DFT results

Compound  Symmetry  System  Method  Remark  Result
Mg₂LaPt  Cmcm, no. 63  -  DFT (LDA)  -  mean density of states in a window of roughly ±0.4 eV centred on EF 0.592 states/eV per atom
Ag₅Cu₄  I4mm, no. 107  neutral vacant Ag site (site 1 of 5), 36-atom cell  DFT-HSE06  -  mean density of states in a window of roughly ±0.4 eV centred on EF 0.235 states/eV per atom
Rh₃Al  I4/mmm, no. 139  Hg on the Al site, 1 in 8  DFT-r2SCAN  -  substitutional energy 2.64 eV
SrV₃O₇  Pmmn, no. 59  Bi on the vanadium site (9-fold site), 1 in 12  DFT-r2SCAN  -  calculated largest energy gap near the Fermi level 1.219 eV; calculated ε(lowest unoccupied) − ε(highest occupied) 0.045 eV
Al₈C₂S₇O  Cm, no. 8  -  DFT-PBEsol  -  enthalpy of formation -0.89 eV per atom
IrPdSi₂  P2₁/m, no. 11  (010) facet, 10.5 Å film  DFT-r2SCAN  -  workfunction 4.78 eV
Sr₄GaSi₃  Pmm2, no. 25  Sn on the Ga site, 1 in 4  DFT-r2SCAN  doubtful: the average over energy may be far from the value at the Fermi level itself, and can even change the other way  mean density of states in a window of roughly ±0.4 eV centred on EF 0.305 states/eV per atom
TaCoCuAl  F4̄3m, no. 216  -  HISS+SOC  -  calculated minimum direct band gap 1.248 eV